Computed values

* Al4Ni2Ru3Nb in Amm2, (010)-oriented surface, slab thickness = 4.2 Å: SevenNet-0 (machine-learned potential) surface energy 1.7 J/m2
* Hg6SeTe5 in P2, neutral Te on the Hg site (Te_{Hg}) (site 2 of 4), 24-site supercell, all Δμ = 0 relative to the elemental phases: DFT-LDA (remark: doubtful: it includes the strain energy of another functional's geometry) ΔEf 1.1 eV
* RuTiO3 in P2_1/m, (001)-oriented surface, slab thickness = 13.4 Å: HSE06 hybrid DFT conduction band minimum below the vacuum level 4.2 eV
* Al5Ni2La in Immm, Cu incorporated on the Ni sublattice (Cu_{Ni}), 1 out of 8: r2SCAN+rVV10 density of states N(E) averaged over approximately EF ± 0.4 eV 0.318 states/eV per atom
* CuTa in P4/nmm, (001)-oriented surface, slab thickness = 15.1 Å: HSE06 hybrid DFT density of states N(E) averaged over approximately EF ± 0.2 eV 0.895 states/eV per atom
* ordered BaSn0.5Ge0.5 in P2_1/m, neutral missing Ba atom (v_{Ba}) (next to 8 Ba, 3 Ge and 4 Sn), 32-site supercell: r2SCAN meta-GGA density of states N(E) averaged over approximately EF ± 0.4 eV 0.317 states/eV per atom
* ZrTi3Pt4Si4 in Pm, V substituting for Ti (site 1 of 3), 1 in 6: HSE06 hybrid DFT (remark: doubtful: it includes the strain energy of another functional's geometry) substitutional energy 0.7 eV
* Au4La in I4/mmm, (001)-oriented surface, slab thickness = 9.7 Å: TM theoretical VBM–CBM gap 0.0 eV
* InAg4 in R-3m, (10-11)-oriented surface, slab thickness = 7.7 Å: mBEEF (remark: doubtful: it includes the strain energy of another functional's geometry) surface energy 0.5 J/m2
* GaCuHfSc in F-43m, (110)-oriented surface, slab thickness = 4.6 Å: vdW-DF (remark: doubtful: it includes the strain energy of another functional's geometry) surface energy 1.4 J/m2
* MnTaB4 in P6/mmm, neutral B on the Mn site (B_{Mn}), 48-site supercell: GGA-PBEsol (remark: doubtful) total magnetization of the cell 3.753 μ_B
* Sc5CCl8 in C2/m: r2SCAN+SOC density of states N(E) averaged over approximately EF ± 0.4 eV 0.339 states/eV per atom
* GaHg2CsSe4 in I222, (010)-oriented surface, slab thickness = 12.4 Å: MS0 conduction band minimum below the vacuum level 3.8 eV
* AlInCu2Te4 in I-42m, (100)-oriented surface, slab thickness = 12.2 Å: WC (remark: doubtful: it includes the strain energy of another functional's geometry) surface energy 0.6 J/m2
* AlMoNiB2 in C2/m: GGA-PBEsol formation energy -0.2 eV/atom
* In4Pd3NiSr4 in Pm: r2SCAN meta-GGA density of states N(E) averaged over approximately EF ± 0.4 eV 0.541 states/eV per atom, mixing energy relative to SrPdIn and SrNiIn in the Pnma structure 0.368 meV per atom
* In6Al2Pd2Ce in C2/m: rVV10 density of states N(E) averaged over approximately EF ± 0.4 eV 0.680 states/eV per atom, DOS spin polarization near EF 44.94 %, largest local spin magnetic moment μ_spin 0.927 μ_B
* SnPbTe2 in R-3m, (11-20)-oriented surface, slab thickness = 4.5 Å: HSE06 hybrid DFT VBM depth below vacuum 5.0 eV
* 1T-silicon ditelluride in P-3m1, Al incorporated on the Si sublattice (Al_{Si}), x_Al = 4.17%: rVV10 density of states N(E) averaged over approximately EF ± 0.4 eV 0.572 states/eV per atom
* scheelite-type yttrium orthovanadate: r2SCAN meta-GGA isotropic shear modulus μ (Hill approximation) 64.05 GPa, modulus of elasticity (Hill average) 168.9 GPa, elastic tensor component C11 257.1 GPa, elastic tensor component C12 127.8 GPa, elastic tensor component C13 103.3 GPa, elastic tensor component C33 224.0 GPa [expt.: YVO4 (I41/amd): Young's modulus 133 GPa]
* In2RhLa in Cmcm: GAM density of states N(E) averaged over approximately EF ± 0.4 eV 0.522 states/eV per atom
* Rb5H3Cl2 in C2/m, (100)-oriented surface, slab thickness = 18.7 Å: GAM (remark: doubtful: it includes the strain energy of another functional's geometry) surface energy 0.2 J/m2
* Bi2Sr2O2S3 in C2/m: ωB97X theoretical width of the largest electronic gap close to EF 6.224 eV, theoretical HOMO-LUMO gap 6.224 eV
* Zr2HfCN2 in I4/mmm: GGA-PBEsol bulk modulus K 263 GPa
* Al5CuNi2 in R3m: EAM (force field) (remark: doubtful: it relaxed to a cell whose proportions differ from the given one's by over 8%) lowest q = 0 optical phonon frequency ν_opt (minus sign if imaginary) 42.58 cm-1
* Ba3SrPBr5 in Imm2: OFR2 (remark: doubtful: it includes the strain energy of another functional's geometry) formation energy -2.2 eV/atom
* YPo in Fm-3m, (001)-oriented surface, slab thickness = 15.6 Å: HSE06 hybrid DFT (remark: doubtful: it includes the strain energy of another functional's geometry) surface energy 0.1 J/m2
* InCoSb in F-43m, neutral In-on-Co antisite, 24-atom cell: rev-vdW-DF2 density of states N(E) averaged over approximately EF ± 0.4 eV 0.466 states/eV per atom
* HfGeO4 in Cmmm, (010) surface, 13.3 Å film: HSE06@PBE conduction band minimum below the vacuum level 5.4 eV
* Mn2Co4Au2N in I4/mmm: GGA-PBEsol net spin moment 1.2 Bohr magnetons per atom
* CoAuK2O4 in Pm, Ni incorporated on the Co sublattice (Ni_{Co}), 1 out of 4: GGA-PBEsol total magnetization of the cell 7 μ_B, largest local spin magnetic moment μ_spin 1.504 μ_B
* Ga2InPtLa in P4/nmm: optB88-vdW (remark: doubtful: it includes the strain energy of another functional's geometry) formation energy -0.7 eV/atom